Calculated properties

- Cu Σ11(113) GB in a 2× supercell with a loose-site vacancy and S substituting for Cu at the tight site: PET-MAD (a learned potential) energy of segregation per defect -0.327 eV, grain-boundary energy γ_GB 0.749 J/m2, GB excess volume 1.14 Å
- (10-13) grain boundary in Ru, second form, with C in hole 1 and S for its tight atom: PET-MAD (a learned potential) energy of segregation per defect -1.03 eV, grain-boundary energy γ_GB -0.567 J/m2, GB excess volume 0.790 Å